DFT results

ωB97X gives arsenic monoselenide (AsSe) [P2<sub>1</sub>/c, #14] a theoretical E<sub>g</sub> of 6.23 eV. In experiments on AsSe (amorphous), the optical gap is 1.55 eV (298 K, glass; edge at 15% transmission, 0.178 cm thick (absorption about 8 cm-1), optical transmission).
r2SCAN gives Ti<sub>2</sub>S [P6<sub>3</sub>/mmc, #194] a ρ of 4.405 g cm⁻³, a mean distance to the closest neighbouring atom of 2.467 Å, an a-axis length of 3.204 Å, a c-axis lattice parameter of 10.84 Å and an average S-site bond length (6 nearest neighbors) of 2.467 Å. In the lab, Ti2S (Pnnm) shows a density of 4.8 g/cm³.
r2SCAN gives YSc<sub>2</sub>GaC [P4/mmm, #123] (fixed YSc<sub>2</sub>AlC cell) an incompressibility of 90 GPa.
PET-MAD-S 1.6 (machine-learned potential) gives ordered Mg<sub>0.25</sub>Zn<sub>0.75</sub>S [R3m, #160] a heat of formation of -1.18 eV atom⁻¹.
PBEsol predicts that Pd<sub>2</sub>NiSn<sub>4</sub> [R-3m, #166] (remark: without LO-TO splitting) has an ω<sub>max</sub>(Γ) of 243 cm^-1.
PET-OMat-S (machine-learned potential) predicts that Nb<sub>3</sub>Cu [P4/nmm, #129] has an isotropic shear modulus μ (Hill approximation) of 24.53 GPa, an E<sub>VRH</sub> of 70.04 GPa, a C<sub>11</sub> of 208.5 GPa, a C<sub>12</sub> of 144.4 GPa, a C<sub>13</sub> of 123.8 GPa and a C<sub>33</sub> of 249.5 GPa.
r2SCAN predicts that Ni<sub>12</sub>Ag<sub>3</sub>Sn [P4/mmm, #123] has a density of states within about 0.4 eV of the Fermi energy of 1.032 states/eV per atom, a DOS spin polarization near E<sub>F</sub> of -61.99 % and a largest local spin magnetic moment μ<sub>spin</sub> of 0.637 Bohr magnetons.
EAM (force field) gives PdNi<sub>2</sub> [P-3m1, #164] a C<sub>44</sub> of 47.15 GPa, a ν<sub>VRH</sub> of 0.336, a longitudinal wave speed c<sub>L</sub> in a polycrystal of 4.662 km s⁻¹, a transverse wave speed c<sub>T</sub> in a polycrystalline solid of 2.320 km s⁻¹ and an elastic Debye temperature θ<sub>D</sub> of 334.1 K.
PBEsol gives BaMgMnO<sub>4</sub> [I4mm, #107] (remark: doubtful: it relaxed to a cell whose proportions differ from the given one's by over 8%) an average volume per atom of 13.1 Å3/atom.
TM gives Fe<sub>6</sub>CoPt<sub>2</sub>Ni [P4mm, #99] a density of states within about 0.2 eV of the Fermi energy of 0.702 states/eV per atom, a DOS spin polarization near E<sub>F</sub> of -52.38 % and a largest local spin magnetic moment μ<sub>spin</sub> of 3.053 Bohr magnetons.
PBEsol predicts that Tl<sub>2</sub>InBi<sub>3</sub> [P4/mmm, #123] has an average volume per atom of 29.3 Å3/atom.
PBEsol predicts that EuPt [Cmcm, #63] (remark: doubtful: the average over energy may be far from the value at the Fermi level itself, and can even change the other way) has a density of states within about 0.2 eV of the Fermi energy of 4.206 states/eV per atom.
SCAN gives TaMoW2 [Fm-3m] (remark: doubtful) an average band velocity magnitude at E<sub>F</sub> of 8.123 10⁵ m/s.
HSE06 gives AlSc2CSn [P4/mmm] a theoretical E<sub>g</sub> of 0.00 eV.
PET-OMAD-S (machine-learned potential) predicts that PbCdTe2 [Amm2] (remark: doubtful: it includes the strain energy of another functional's geometry) has a heat of formation of -0.21 eV atom⁻¹.
LAK gives ordered KRu<sub>2</sub>As<sub>1.5</sub>P<sub>0.5</sub> [Amm2, #38] (remark: doubtful: it includes the strain energy of another functional's geometry) a heat of formation of -0.60 eV atom⁻¹.
B3LYP gives tristrontium tungstate (Sr<sub>3</sub>WO<sub>6</sub>) [Fm-3m, #225] (3 GPa) a theoretical min. direct gap of 4.653 eV.
HSE06 gives HfNF [R-3m, #166] an average volume per atom of 11.6 Å3/atom.
PBEsol gives Ba2SrScO6 [Fm-3m] (at 4 GPa) a density of states within about 0.2 eV of the Fermi energy of 1.417 states/eV per atom.
r2SCAN-L predicts that Cu<sub>2</sub>CdSnS<sub>3</sub>Se [Cc, #9] has a density of states within about 0.4 eV of the Fermi energy of 0.339 states/eV per atom.
rMS-RPBEl predicts that CaSnS<sub>2</sub> [P4/nmm, #129] (initial structure: P21/m) has a heat of formation of -1.19 eV atom⁻¹.
LDA gives NaInAsH [P6<sub>3</sub>mc, #186] a theoretical E<sub>g</sub> of 0.88 eV.
PBEsol gives Rb<sub>2</sub>KHoF<sub>6</sub> [I4/m, #87] a theoretical E<sub>g</sub> of 0.93 eV.
PBEsol predicts that ordered Ga<sub>2</sub>Te<sub>0.5</sub>Se<sub>2.5</sub> [C2, #5] has a ρ of 5.974 g cm⁻³, a mean distance to the closest neighbouring atom of 2.533 Å, an a-axis length of 11.47 Å, a b-axis lattice constant of 6.542 Å, a c-axis lattice parameter of 7.207 Å and a lattice angle β of the conventional cell of 124.5 degrees.